Simulation summary

Within DD-PBE0, an O vacancy holding two H in amorphous InGaZnO4 of low density (4.75 g/cm³) (remark: a learned potential made the glass; not checked against measurements; a larger cell would probably lower r2SCAN's barrier at some sites) is found to have a H₂ formation barrier standard deviation over sites (lowest single hop from two metal-bound H, defect charge 0) of 0.29 eV and a SD across sites of the lowest single-hop Ea (2 M–H → M–H + OH, charge state 0) of 0.46 eV.